Simulation summary

With r2SCAN+rVV10, we obtain for the reaction Si-H* + Hf(MeCp)2Me(OMe) → Si-Me* + HfH(MeCp)2(OMe) (Hf(MeCp)2Me(OMe) = methoxo(methyl)bis(methylcyclopentadienyl)hafnium) on Si(100)-(2×1), with one H on each dimer atom (1.18 nm² cell) a Si–C separation at the saddle point for the bond that forms of 2.37 Å, a Hf–H separation at the saddle point for the bond that forms of 2.10 Å, a Si–H separation at the saddle point for the bond that breaks of 1.56 Å and a lower bound on ν_imag of the transition state of 144 cm^-1.

With r2SCAN+rVV10, we obtain for the etch step (*O)3SiF + CF2(g) → (*O)2SiF-CF2-*O (CF2 inserting into the Si-O back bond) on F/α-cristobalite SiO2(101) at a coverage of 4.9 nm⁻² (1.63 nm² supercell) a Si-C distance at the transition state (a bond that the reaction forms) of 1.92 Å, a O-C distance at the transition state (a bond that the reaction forms) of 1.70 Å, a silicon–oxygen separation in the transition state for the bond that breaks of 1.83 Å and a lower bound on the magnitude of the TS imaginary frequency of 200 cm^-1.

With r2SCAN+rVV10, we obtain for the reaction SiH2Cl2(g) → SiHCl2* + H* (dissociative adsorption; SiHCl2 goes to the C atom and H to the Si atom) at the two atoms of one dimer (bare Si and bare C) on unpassivated, adsorbate-free Si(001) surface, 2×1 (surface cell area 2.36 nm²) a TS distance between the Si and C atoms that become bonded of 2.76 Å, a TS distance between the H and Si atoms that become bonded of 1.78 Å, a R(Si-H) in the transition-state geometry, bond broken of 1.56 Å and a lower bound on ν_imag at the transition state of 111 cm^-1.

With r2SCAN+rVV10, we obtain for the reaction C5H13O2Si* → C3H7* + C2H6O2Si* at a full inhibitor layer of trimethoxy(propyl)silane (bound by Si(nPr)(OMe)3 → SiC5H13O2* + CH3O*; 1.3 per nm²) on clean C54-TiSi2(001) surface (1.57 nm² surface unit cell) (remark: the slab has a lower form) a Si–C separation at the saddle point for the bond that breaks of 2.36 Å, a lower bound on ν_imag of the transition state of 253 cm^-1 and a zero-point energy (ZPE) correction to the activation barrier of -0.05 eV.